First-principles data

reaction Mo((CH3)3CN)2(N(CH3)2)2* → Mo(CH3C(CH2)(CH3)N)((CH3)3CN)(N(CH3)2)2* + H* on Mo(110) precovered with 11.4 Si per nm², supercell area of 1.75 nm²; r2SCAN+rVV10//rev-vdW-DF2 (remark: the same calculation in rev-vdW-DF2 missed its lab check on clean surfaces' barriers; the surface itself rearranges); E_a from the adsorbed reactant: 1.47 eV
decomposition of CH3OH* to CH2OH* + H* on the (0001) surface of ruthenium precovered with ethylbenzene at 1.3 molecules per square nanometer, 1.59 nm² cell, PhEt: ethylbenzene; optB88-vdW//rev-vdW-DF2 (remark: the same calculation in rev-vdW-DF2 missed its lab check on clean surfaces' barriers); E_a from the adsorbed reactant: 0.85 eV; reverse activation barrier from the separately adsorbed products: 1.00 eV